Calculated properties

non-crystalline In–Ga–Zn oxide with [In]:[Ga]:[Zn] = 1:1:2, O atom (bonded to 1 In, 1 Ga and 2 Zn; 3.22 Å from the defect) at an O vacancy holding two H (charge +2; as one H on metal and a hydroxyl; the missing O was bonded to 2 In and 2 Zn; nearest metals Zn at 1.8 Å, In at 2.1 Å, In at 2.4 Å, Zn at 3.0 Å and Ga at 3.4 Å) by r2SCAN (remark: such values missed their lab check; a learned potential made the glass) -> quadrupole coupling C_Q of ¹⁷O 3.00 MHz, field-gradient asymmetry η 0.23
bare Si(100) in the p(2×2) buckled-dimer reconstruction, Si atom (in SiH3; bonded to 3 H, and to Si of the surface) of reacted SiH4 (split into SiH3 (on Si) and H (on Si)), at a coverage of 0.85/nm² by r2SCAN ΔSCF on r2SCAN+rVV10 geometries (remark: its lab check passed, but had no case like this; other products may be lower) -> core-level Si 2p3/2 binding energy (from the vacuum level of the adsorbate-free surface, calibrated to one measured line) 105.26 eV, core-level Si 2p3/2 binding-energy shift (relative to the substrate's own line) 1.01 eV, initial-state part of the Si 2p3/2 shift (relative to the substrate's own line) -0.15 eV, final-state (screening) part of the Si 2p3/2 shift (relative to the substrate's own line) 1.16 eV